BaV15F48 [P-1] was studied in r2SCAN+U, where its crystal density equals 3.64 g/cc and its energy relative to competing phases equals 36 meV atom⁻¹.
iridarsenite (As2Ir) was studied in r2SCAN+rVV10, where its crystal density equals 10.82 g/cc and its cohesive energy (E_coh) equals 5.12 eV atom⁻¹. Measurements on it find a density of 10.86 g/cm³ (300 K).
Within DFT (r2SCAN), Ge4Y3 [Cmcm] is found to have a crystal density of 5.96 g/cc, an energy relative to competing phases of 1 meV atom⁻¹, a cohesive energy (E_coh) of 4.85 eV atom⁻¹ and a density of states at the Fermi level of 0.28 per eV per atom.
K2VSbSe2S3 [Pnma] was studied in r2SCAN+rVV10, where its crystal density equals 3.27 g/cc, its energy relative to competing phases equals 35 meV atom⁻¹ and its cohesive energy (E_coh) equals 3.67 eV atom⁻¹.
O5PSb [P4/n] was studied in r2SCAN+rVV10, where its crystal density equals 5.08 g/cc, its energy relative to competing phases equals 29 meV atom⁻¹ and its cohesive energy (E_coh) equals 4.90 eV atom⁻¹.
Within DFT (r2SCAN), GaGe3Sb3TeTi4 [P-4m2] is found to have a crystal density of 6.89 g/cc, an energy relative to competing phases of 63 meV atom⁻¹, a cohesive energy (E_coh) of 4.06 eV atom⁻¹ and a density of states at the Fermi level of 0.46 per eV per atom.
Ti2MoB4C [R3m] (no spin) was studied in DFT (r2SCAN), where its crystal density equals 5.73 g/cc, its cohesive energy (E_coh) equals 6.76 eV atom⁻¹ and its density of states at the Fermi level equals 0.201 per eV per atom.
Within r2SCAN+rVV10, Cd2Re2TaTi4W [P4mm] is found to have a crystal density of 11.49 g/cc, an energy relative to competing phases of 56 meV atom⁻¹, a cohesive energy (E_coh) of 5.71 eV atom⁻¹ and a density of states at the Fermi level of 0.71 per eV per atom.
Ba3O6Y2 [R-3c] was studied in DFT (r2SCAN), where its crystal density equals 5.79 g/cc, its energy relative to competing phases equals 25 meV atom⁻¹ and its cohesive energy (E_coh) equals 6.11 eV atom⁻¹.
Fe13Si3 [Pm-3m] was studied in DFT (r2SCAN), where its crystal density equals 7.43 g/cc, its energy relative to competing phases equals 17 meV atom⁻¹, its cohesive energy (E_coh) equals 4.82 eV atom⁻¹ and its density of states at the Fermi level equals 0.72 per eV per atom.
Within DFT (r2SCAN), BaInGe4N7 [P63mc] is found to have a crystal density of 6.30 g/cc, an energy relative to competing phases of -30 meV atom⁻¹ and a cohesive energy (E_coh) of 4.47 eV atom⁻¹.
BaSrTe2 [P4/mmm] was studied in r2SCAN+rVV10, where its crystal density equals 4.95 g/cc, its energy relative to competing phases equals 24 meV atom⁻¹ and its cohesive energy (E_coh) equals 4.35 eV atom⁻¹.
Ac2BiO2 [Cmce] was studied in DFT (r2SCAN), where its crystal density equals 8.78 g/cc, its energy relative to competing phases equals -110 meV atom⁻¹ and its cohesive energy (E_coh) equals 5.88 eV atom⁻¹.
TiNiAl2 [Cmcm] was studied in r2SCAN+rVV10, where its crystal density equals 4.68 g/cc, its energy relative to competing phases equals 48 meV atom⁻¹, its cohesive energy (E_coh) equals 4.87 eV atom⁻¹ and its density of states at the Fermi level equals 0.38 per eV per atom.
Within r2SCAN+rVV10, AlCdLiMgTe4 [I-4] is found to have a crystal density of 4.48 g/cc and a cohesive energy (E_coh) of 3.11 eV atom⁻¹.
Within DFT (r2SCAN), Ca2Ta3C5 [P2/m] is found to have a crystal density of 8.75 g/cc, an energy relative to competing phases of 129 meV atom⁻¹, a cohesive energy (E_coh) of 6.99 eV atom⁻¹ and a density of states at the Fermi level of 0.26 per eV per atom.
Within r2SCAN+rVV10, BeTe2Zn [P-4m2] is found to have a crystal density of 5.43 g/cc, an energy relative to competing phases of 18 meV atom⁻¹ and a cohesive energy (E_coh) of 3.12 eV atom⁻¹.
NbS2 [Ama2] was studied in r2SCAN+rVV10, where its crystal density equals 4.25 g/cc, its energy relative to competing phases equals 16 meV atom⁻¹ and its cohesive energy (E_coh) equals 5.52 eV atom⁻¹. In experiments on NbS2 (phase not stated), the cohesive energy is 5.68 eV per atom. In experiments on NbS2 (rhombohedral, R3m), the density is 4.4 g/cm³ (298 K).
Ra2AuI3 [P21/m] was studied in r2SCAN+rVV10, where its crystal density equals 6.95 g/cc, its energy relative to competing phases equals 68 meV atom⁻¹ and its cohesive energy (E_coh) equals 3.58 eV atom⁻¹.
Within r2SCAN+rVV10, Ir2Si2Sn [I4/mmm] is found to have a crystal density of 11.27 g/cc, an energy relative to competing phases of 258 meV atom⁻¹, a cohesive energy (E_coh) of 5.98 eV atom⁻¹ and a density of states at the Fermi level of 0.33 per eV per atom.
LaMgO6PbTa [R3] was studied in DFT (r2SCAN), where its crystal density equals 8.34 g/cc, its energy relative to competing phases equals 17 meV atom⁻¹ and its cohesive energy (E_coh) equals 6.29 eV atom⁻¹.
Within r2SCAN+U, Fe2O16Rb2Si5Sn [P1] is found to have a crystal density of 3.22 g/cc and an energy relative to competing phases of 75 meV atom⁻¹.
Within DFT (r2SCAN), B3Ti2 [Cmcm] is found to have a crystal density of 4.56 g/cc, an energy relative to competing phases of 1 meV atom⁻¹, a cohesive energy (E_coh) of 6.62 eV atom⁻¹ and a density of states at the Fermi level of 0.27 per eV per atom.
scheelite-type HfO4Si was studied in DFT (r2SCAN), where its crystal density equals 7.71 g/cc and its cohesive energy (E_coh) equals 7.11 eV atom⁻¹. In experiments on it, the density is 7.76 g/cm³ (scheelite type).
Sm2WC2 [P42/mnm] was studied in DFT (r2SCAN), where its crystal density equals 9.94 g/cc, its energy relative to competing phases equals -39 meV atom⁻¹ and its density of states at the Fermi level equals 0.40 per eV per atom.
Cs2AgVSe4 [Fddd] was studied in r2SCAN+rVV10, where its crystal density equals 4.64 g/cc, its energy relative to competing phases equals -25 meV atom⁻¹ and its cohesive energy (E_coh) equals 3.61 eV atom⁻¹.
CaO2Zr2 [R-3m] was studied in DFT (r2SCAN), where its crystal density equals 5.62 g/cc, its energy relative to competing phases equals 69 meV atom⁻¹, its cohesive energy (E_coh) equals 6.24 eV atom⁻¹ and its density of states at the Fermi level equals 0.21 per eV per atom.
Within DFT (r2SCAN), CoFeNi2 [P4/mmm] is found to have a crystal density of 8.87 g/cc, an energy relative to competing phases of 23 meV atom⁻¹, a cohesive energy (E_coh) of 4.78 eV atom⁻¹ and a density of states at the Fermi level of 0.59 per eV per atom.
Within DFT (r2SCAN), hcp Cd (non-spin-polarized) is found to have a crystal density of 8.44 g/cc, a cohesive energy (E_coh) of 1.07 eV atom⁻¹ and a density of states at the Fermi level of 0.229 per eV per atom. In experiments on Cd (hcp, P63/mmc), the cohesive energy is 112 kJ/mol (atomisation energy). In experiments on Cd (hexagonal, P63/mmc), the density is 8.65 g/cm³ (298 K).
Within DFT (r2SCAN), Al2CaY5 [I4/mmm] is found to have a crystal density of 4.00 g/cc, a cohesive energy (E_coh) of 3.88 eV atom⁻¹ and a density of states at the Fermi level of 0.752 per eV per atom.
Within DFT (r2SCAN), BaCu4O8SrY [Amm2] is found to have a crystal density of 5.90 g/cc, an energy relative to competing phases of 12 meV atom⁻¹, a cohesive energy (E_coh) of 4.98 eV atom⁻¹ and a density of states at the Fermi level of 0.16 per eV per atom.
BiNa2Te4Y [P2/m] was studied in r2SCAN+rVV10, where its crystal density equals 5.58 g/cc, its energy relative to competing phases equals 6 meV atom⁻¹ and its cohesive energy (E_coh) equals 3.50 eV atom⁻¹.